DFT results

When the reaction Si-O-H* + ZrCl4 → Si-O-ZrCl3* + HCl (next cycle's ligand exchange; following O-H* + SiCl4 → O-SiCl3* + HCl and then O-SiCl3* + H2O → O-SiCl2(OH)* + HCl and then O-SiCl2(OH)* + H2O → O-SiCl(OH)2* + HCl and then O-SiCl(OH)2* + H2O → O-Si(OH)3* + HCl; the grafted Si is bonded to one O of the surface) on (101) face of α-cristobalite (SiO2) bearing 4.9 single silanols (≡Si–OH) per square nanometre (periodic cell with a 1.63 nm² cross section) is calculated with rev-vdW-DF2//r²SCAN+rVV10 (remark: not checked against measurements), the adsorption energy before reaction (negative if bound) is -1.22 eV, the reaction energy (from the separated reactants to the separated products) is -0.47 eV, the reaction energy (from the separated reactants to the adsorbed products, before desorption) is -0.76 eV and the desorption energy of the gaseous product is 0.28 eV.